{"formula": "YSc₂Hf₃N₆", "sg": "C2/m", "xc": "PET-OMAD-S (machine-learned potential)", "E_form [eV/atom]": -2.05}
{"formula": "CsYZnSe₃", "sg": "Cmcm", "case": "Sb incorporated on the Se sublattice (4-fold site), 1 of 18 replaced", "xc": "r2SCAN+D3(BJ)-ATM", "remark": "doubtful: it includes the strain energy of another functional's geometry", "energy of substitution [eV]": 3.21}
{"formula": "ScCu₂O₄", "sg": "C2/c", "case": "Zr incorporated on the Sc sublattice, 1 of 4 replaced", "xc": "r²SCAN", "unit cell dimension a [Å]": 7.682, "b lattice parameter [Å]": 9.387, "c-axis lattice parameter [Å]": 5.439, "mean dopant-site bond length (CN = 8) [Å]": 2.226, "change in average atomic volume [%]": 0.843}
{"formula": "YCu₂O₄", "sg": "I4₁/a", "xc": "BLYP", "remark": "doubtful: it includes the strain energy of another functional's geometry", "E_form [eV/atom]": -1.74}
{"formula": "MnVP2O8F2", "sg": "P-1", "xc": "r²SCAN", "unit cell dimension a [Å]": 5.045, "b lattice parameter [Å]": 5.078, "c-axis lattice parameter [Å]": 7.225}
{"formula": "Ga₅NPAs₃(0 1 0) surface", "sg": "Cm", "case": "7.6 Å thick film", "xc": "PBEsol", "surface formation energy [J/m2]": 0.63}
{"formula": "W₂As₃", "sg": "C2/m", "case": "Li incorporated on the W sublattice (6-fold site), 1 of 12 replaced", "xc": "r²SCAN", "energy of substitution [eV]": 0.29}
{"formula": "TiV₃(1 0 0) surface", "sg": "P4/nmm", "case": "6.0 Å thick film", "xc": "PBEsol", "workfunction [eV]": 3.72}
{"formula": "Mg₂Pd₂In₃", "sg": "C2/m", "xc": "MACE-MPA-0 (machine-learned potential)", "remark": "without LO-TO splitting", "maximum zone-center phonon frequency (no LO-TO splitting) [cm⁻¹]": 212}
{"formula": "Ta3Au2", "sg": "I4/mmm", "case": "neutral Ta vacancy (next to 2 Au and 12 Ta), 25-atom cell", "xc": "r2SCAN+SOC", "N(E) within ~0.4 eV of E_F [states/eV per atom]": 0.581}
{"formula": "Sr₂Cu₂ZnO₂S₂(1 0 0) surface", "sg": "I4/mmm", "case": "7.9 Å thick film", "xc": "HSE06", "theoretical direct gap E_g,dir [eV]": 1.887}
{"formula": "ScTlGeCl₆", "case": "(112̄0)-oriented film, roughly 10 angstroms thick, using the ordered phase's crystallographic axes, outermost chlorine atoms replaced by bromine", "xc": "HSE06", "theoretical direct gap E_g,dir [eV]": 4.173}
{"formula": "FeCo5Ni2", "sg": "I4/mmm", "case": "(100) surface, 5.2 Å film", "xc": "r2SCAN+rVV10", "magnetic moment per atom [μB/atom]": 1.78}
{"formula": "Cs₂In₂As₂O", "sg": "C2/m", "xc": "r²SCAN", "E_form [eV/atom]": -0.94}
{"formula": "CdAs₂", "sg": "Pna2₁", "xc": "HISS", "theoretical direct gap E_g,dir [eV]": 1.887}
{"formula": "Sr₂Ag₆Sn", "case": "(101̄0)-oriented film, roughly 10 angstroms thick, using the ordered phase's crystallographic axes, outermost silver atoms replaced by copper", "xc": "HSE06", "workfunction [eV]": 2.85}
{"formula": "MgTi₂Pt₂", "sg": "P4/mbm", "xc": "optB88-vdW", "remark": "doubtful: it includes the strain energy of another functional's geometry", "E_form [eV/atom]": -0.79}
{"formula": "Pt₈In₂P", "sg": "Cmmm", "xc": "r²SCAN", "N(E) within ~0.4 eV of E_F [states/eV per atom]": 0.441}
{"formula": "Mg₄Pt₅Al", "sg": "P4/mmm", "case": "Ga incorporated on the Al sublattice, 1 of 4 replaced", "xc": "BEEF-vdW", "remark": "doubtful: it includes the strain energy of another functional's geometry", "energy of substitution [eV]": 1.02}
{"formula": "OsClBr₃", "sg": "Cc", "case": "Fe incorporated on the Os sublattice, 1 of 6 replaced", "xc": "rVV10", "net μ_spin per cell [μ_B]": 16, "max. atomic spin moment m_s [μ_B]": 3.631}
{"formula": "CsRbCa₂H₆", "sg": "Fm3̄m", "xc": "LDA", "longitudinal wave speed c_L in a polycrystal [km s⁻¹]": 4.491, "polycrystalline transverse sound velocity [km s⁻¹]": 2.771, "θ_D^el [K]": 350.5}
{"formula": "TiNiP(0 0 1) surface", "sg": "Pnma", "case": "3.4 Å thick film", "xc": "PBEsol", "workfunction [eV]": 3.65}
{"formula": "TaAlB(0 0 1) surface", "sg": "Cmcm", "case": "4.6 Å thick film", "xc": "HISS", "remark": "doubtful: it includes the strain energy of another functional's geometry", "surface formation energy [J/m2]": 2.79}
{"formula": "Au3CuIn", "sg": "Pmmn", "case": "(100) surface, 8.3 Å film", "xc": "vdW-DF-cx", "remark": "doubtful: it includes the strain energy of another functional's geometry", "surface formation energy [J/m2]": 1.11}
{"formula": "rock-salt PbTe", "sg": "Fm3̄m", "case": "S incorporated on the Te sublattice, 1 of 16 replaced", "xc": "HSE06", "remark": "doubtful: it includes the strain energy of another functional's geometry", "energy of substitution [eV]": 0.11}
{"formula": "MgGeP₂", "sg": "I4̄2d", "experimental value": "MgGeP2 (sphalerite, F-43m): band gap 2.0 eV", "xc": "mBEEF", "theoretical widest band gap in the vicinity of the Fermi level [eV]": 2.058, "theoretical E_LUMO − E_HOMO [eV]": 2.058}
{"formula": "TiSn₂Pt₂Se₁₀", "case": "neutral Se vacancy (next to 1 Sn and 2 Ti) in a sheet, 30-atom simulation cell", "xc": "HSE06", "theoretical widest band gap in the vicinity of the Fermi level [eV]": 0.594, "theoretical E_LUMO − E_HOMO [eV]": 0.333}
{"formula": "Zr₄InTe₈", "sg": "R3̄m", "case": "neutral C at an interstitial site, 26-atom simulation cell", "xc": "r2SCAN-L", "N(E) within ~0.4 eV of E_F [states/eV per atom]": 0.293}
{"formula": "V₆WO₁₂", "sg": "R3̄", "case": "neutral interstitial O, 38-atom simulation cell", "xc": "r²SCAN", "N(E) within ~0.4 eV of E_F [states/eV per atom]": 0.280, "spin polarisation of the electronic states near the Fermi level [%]": 98.76, "net μ_spin per cell [μ_B]": 22, "max. atomic spin moment m_s [μ_B]": 1.593}
{"formula": "SrCa₃Ir₂Rh₆", "sg": "R3m", "xc": "PET-OMAD-S (machine-learned potential)", "E_form [eV/atom]": -0.34}
{"formula": "Bi₂Al₄O₉", "sg": "Pbam", "xc": "evGW@r2SCAN", "theoretical widest band gap in the vicinity of the Fermi level [eV]": 5.001, "theoretical E_LUMO − E_HOMO [eV]": 5.001}
{"formula": "MgHg₂Zn₂Te₅(112̄0) surface", "sg": "R3m", "case": "8.9 Å thick film", "xc": "AM05", "ionization potential (IP) [eV]": 5.22}